{"formula": "amorphous InGaZnO4", "case": "Zn atom (bonded to 4 O; 3.93 Å from the defect) at interstitial H (charge -1; as H on metal; nearest metals Zn at 1.8 Å, In at 1.8 Å, In at 2.6 Å, In at 3.2 Å and Ga at 3.3 Å)", "xc": "r2SCAN", "remark": "such values missed their lab check; a learned potential made the glass; usually not the lowest form at this charge; includes a lasting rearrangement of the glass", "nuclear quadrupole coupling constant C_Q of ⁶⁷Zn [MHz]": -14.0, "ηQ": 0.56}